Calculated properties

Task: estimate the mBJ result for Y substituting for Hf in hafnium zirconate in Pban (substituted fraction x = 1/4).
Answer: calculated widest band gap in the vicinity of the Fermi level 5.028 eV and calculated E_LUMO − E_HOMO 0.000 eV